r2SCAN+rVV10 with HSE06 band edges gives P4/nmm SmSF(001) on F-43m InP(100) (remark: 4f levels left out) a valence band offset (SmSF relative to InP) of -1.83 eV and a conduction band offset (SmSF relative to InP) of -1.18 eV.

HSE06 + SOC predicts that Si0.53125Ge0.40625Sn0.0625/Si0.25Ge0.75 on Si0.25Ge0.75(001) has a conduction band offset (Si₀.₂₅Ge₀.₇₅ relative to Si₀.₅₃₁₂₅Ge₀.₄₀₆₂₅Sn₀.₀₆₂₅) of 0.197 eV, a valence band offset (Si₀.₅₃₁₂₅Ge₀.₄₀₆₂₅Sn₀.₀₆₂₅ relative to Si₀.₂₅Ge₀.₇₅) of -0.145 eV, a calculated energy gap of Si₀.₅₃₁₂₅Ge₀.₄₀₆₂₅Sn₀.₀₆₂₅ of 0.873 eV and a calculated energy gap of Si₀.₂₅Ge₀.₇₅ of 0.925 eV.

DFT (r2SCAN) gives substitutional Si on the Ge site at the NiGe(212)/Ge(001) interface (areal density 1.55 × 10¹⁴ cm⁻²) (remark: the Fermi level reaches a band edge; an idealized interface; this method failed its lab check) a Schottky barrier height for electrons of 0.37 eV and a SBH for holes of -0.01 eV.

r2SCAN+rVV10 with HSE06 band edges predicts that La (001) on top of Sr-terminated SrHfO₃ (010) (orthorhombic perovskite structure) has an Ec − EF at the interface of 0.92 eV.

r2SCAN+rVV10 gives P21/m Ir4Si5(100) on Fm-3m Ni(110) an ideal work of separation of 3.70 J/m2, a closest atomic contact across the interface of 2.19 Å and a ΔΦ (Ir₄Si₅ relative to Ni) of 0.49 eV.

r2SCAN+rVV10 gives Ni (111) on top of KBr (001) (rock salt structure) an equilibrium interface separation deq of 2.79 Å.

DFT (r2SCAN) predicts that YS/O-terminated diamond (110) has an interface energy of -5.51 J/m2.

r2SCAN+rVV10 gives Gd₃BiO₃ (100) deposited on SiS₂ (010) an ideal work of separation of 0.39 J/m2, a closest atomic contact across the interface of 2.94 Å and an interfacial dipole of -0.60 eV.

DFT (r2SCAN) gives H_i at the NiSi(001)/Si(001) interface (areal density 1.12 × 10¹⁴ cm⁻²) (remark: the contact is strongly strained; an idealized interface; this method failed its lab check) an interfacial segregation energy (Si bulk reference) of -1.71 eV, a segregation energy from bulk NiSi of -1.03 eV and a relative solute energy in bulk NiSi (solute in bulk Si taken as zero) of -0.68 eV.

r2SCAN+rVV10 with HSE06 band edges predicts that As₂S₃ (010) deposited on AgInS₂ (110) has a valence band offset (As₂S₃ relative to AgInS₂) of -0.57 eV and a conduction band offset (As₂S₃ relative to AgInS₂) of 0.68 eV.

r2SCAN+rVV10 predicts that Fe₂B (001) deposited on Ni₂Si (100) has an ideal work of separation of 3.94 J/m2, a closest atomic contact across the interface of 2.04 Å and a ΔΦ (Fe₂B relative to Ni₂Si) of 0.86 eV.

DFT (r2SCAN) predicts that amorphous ZrO₂ with a crystalline Nb₃MoC₄ overlayer, with 2 O/nm² at the interface (remark: a learned potential made the glass; this method failed its lab check) has an effective metal work function of 4.806 eV.